r2SCAN0 gives YZnPO (R-3m) a calculated band gap of 2.87 eV.

DD-RSH-CAM gives trigonal Mg$_{2}$Sc$_{2}$S$_{2}$Se$_{3}$ (P$\bar{3}$m1) a calculated band gap of 2.73 eV.

HISS predicts that hexagonal Ag$_{5}$Se (P$\bar{6}$2m) has a calculated band gap of 0.00 eV.

r2SCAN+rVV10 gives Hf3Se (Cmcm) a calculated band gap of 0.00 eV.

DSH gives MgCd3S3Se (P3m1) (at 1 GPa) a calculated band gap of 2.67 eV.

SOGGA predicts that Pt3TeS4Se (R3) (remark: doubtful: the gap is so narrow that the bands may be crossed or inverted) has a calculated band gap of 0.09 eV.

mBEEF gives orthorhombic Rb$_{2}$PdF$_{3}$Cl (Amm2) (keeping the K$_{2}$PdF$_{3}$Cl lattice) a calculated band gap of 1.97 eV.

optPBE-vdW predicts that TiSn2 (I4/mcm) has a calculated band gap of 0.00 eV.

hybrid DFT (HSE06) predicts that CaInCl3 (Cmcm) has a calculated band gap of 4.23 eV.

GW (G0W0@HSE06) predicts that monoclinic ordered CuGaSe$_{1.5}$S$_{0.5}$ (C2) (pressurized to 3 GPa) has a calculated band gap of 1.71 eV. Experiment gives CuGaSe1.5S0.5 (alloy, I-42d) at ambient pressure an optical gap of 1.67 eV (absorption).

OFR2 gives monoclinic FeCr$_{2}$S$_{4}$ (C2/m) (biaxial ε$_{∥}$ = -1.6%, (001) plane) a calculated band gap of 0.00 eV.

SCAN+rVV10 predicts that trigonal Hf$_{4}$Ga$_{2}$CN (P$\bar{3}$m1) (keeping the Ti$_{4}$Ga$_{2}$CN lattice) has a calculated band gap of 0.00 eV.